Simulation summary

MgIrP in P21/c, (100) surface, ending in MgP over Ir; r²SCAN; half the trace of the surface stress tensor (tensile positive): 1.9 N/m
hexagonal Pd5Sr(10-11) in P6/mmm, No. 191, terminated by a half-occupied layer of Pd over Pd and SrPd2; r²SCAN; half the trace of the surface stress tensor (tensile positive): 1.1 N/m
Gd3Ir in Pnma, (001) surface, ending in Ir over Gd; r²SCAN; half the trace of the surface stress tensor (tensile positive): -0.5 N/m
triclinic VMnBiO5(010) in P-1, No. 2, terminated by O over V; r2SCAN+U; half the trace of the surface stress tensor (tensile positive): 1.3 N/m
orthorhombic Os2CeB2(001) in Fddd, No. 70, terminated by Os over CeB2; r²SCAN; half the trace of the surface stress tensor (tensile positive): 0.8 N/m
trigonal Sr3Te2S(10-12) in P-3m1, No. 164, terminated by Sr3Te2S over Sr3Te2S; r2SCAN+rVV10; half the trace of the surface stress tensor (tensile positive): 0.7 N/m
orthorhombic GaNi2Tm6(100) in Immm, No. 71, terminated by Tm over Tm and Tm2Ni2Ga; r²SCAN; half the trace of the surface stress tensor (tensile positive): 0.0 N/m
monoclinic Bi2SnIn2(010) in C2/m, No. 12, terminated by Bi2SnIn2 over Bi2SnIn2; r2SCAN+rVV10; half the trace of the surface stress tensor (tensile positive): 0.3 N/m
B19 PdTi(100), terminated by PdTi over PdTi; r²SCAN; half the trace of the surface stress tensor (tensile positive): 1.4 N/m
CaCuIn2 in Cmcm, (100) surface, ending in CaCuIn2 over CaCuIn2; r²SCAN; half the trace of the surface stress tensor (tensile positive): 0.9 N/m
tetragonal InPd2Ho2(201) in P4/mbm, No. 127, terminated by Pd over Ho; r²SCAN; half the trace of the surface stress tensor (tensile positive): 0.9 N/m
hexagonal Tc2Tb(10-11) in P6_3/mmc, No. 194, terminated by a half-occupied layer of Tc over TbTc; r²SCAN; half the trace of the surface stress tensor (tensile positive): 2.7 N/m